Simulation summary

HSE06 (partly with r²SCAN force constants) + T-matrix and Boltzmann transport gives Be on C's site in 3C-SiC (F-43m) (neutral, 2 unpaired electrons) (remark: the same calculation in r2SCAN missed its lab check; leaves out scattering by the defect's spin or reorientation; may not be converged in the phonon mesh; rough, as it's largely extrapolated to long waves; from a small supercell, whose images affect the defect strongly) a lattice part of the thermal conductivity at room temperature with 1 × 10²¹ defects per cm³ of 59.9 W/m·K.